{"compound": "La2Ni2Sn", "space_group": "P4/mbm", "system": "(100) surface, 3.7 Å film", "method": "HSE12", "electron work function [eV]": 2.3}
{"compound": "Ge₃Si₁₁", "space_group": "Cm", "method": "DFT-HSE06", "remark": "doubtful: it includes the strain energy of another functional's geometry", "ΔHf [eV atom⁻¹]": 0.0}
{"compound": "AuAl7", "space_group": "Fm-3m", "system": "Ge substituting for Al (next to 12 Al), 1 in 56", "method": "vdW-DF2", "remark": "doubtful", "electronic density of states near the Fermi level (within about 0.4 eV) [states/eV per atom]": 0.417}
{"compound": "(101)-oriented YAu₄Sn surface", "space_group": "P4/mmm", "system": "13.5 Å thick film", "method": "DFT-r2SCAN", "surface energy σ [J m⁻²]": 1.0}